First-principles data

| Formula | Space group | Theory | Remark | Formation enthalpy [eV atom⁻¹] |
|---|---|---|---|---|
| Sn₂InCuO₆ | Pmm2, orthorhombic | DFT (r2SCAN) | doubtful: it includes the strain energy of another functional's geometry | -1.4 |
| MoWS₂Se₂ | P-6m2, hexagonal | DFT (LDA) | doubtful: it includes the strain energy of another functional's geometry | -0.9 |
| CuPt-ordered InAs₀.₅Sb₀.₅ | R3m, rhombohedral | MS2 | doubtful: it includes the strain energy of another functional's geometry | -0.1 |
| Sn₂Si₇C | P1, triclinic | DFT (PBEsol) | doubtful: it relaxed to a cell whose proportions differ from the given one's by over 8% | 0.2 |
| TaFeBa₂O₆ | Fm-3m, cubic | DFT (PBEsol) | - | -2.7 |
| Ti₂NbHfO₈ | Pmmm, orthorhombic | revTPSS | doubtful: it includes the strain energy of another functional's geometry | -3.0 |
| Al₁₈Ni₃Co₅ | Cm, monoclinic | DFT (PBE) | - | -0.5 |
| ZrV2SSe5 | P3m1 | SevenNet-l3i5 (machine-learned potential) | doubtful: it includes the strain energy of another functional's geometry | -0.8 |